amorphous InGaZnO₄ with a low mass density of 5.24 g cm⁻³, Ga atom (bonded to 4 O at 1.83 to 1.86 Å), undefected host, quenched structure no. 2
functional: HSE06 on r2SCAN geometries
remark: such values missed their lab check; a learned potential made the glass
quadrupole coupling C_Q of ⁷¹Ga: 13.1 MHz